MgZn3S4 (magnesium zinc sulfide) (R3m, #160) / HSE / ρ 3.510 g/cc / mean nearest-neighbour (NN) spacing 2.358 Å / lattice parameter along the a axis 3.875 Å / c-axis length 38.06 Å / mean bond length between the S site and its 4 nearest neighbours 2.375 Å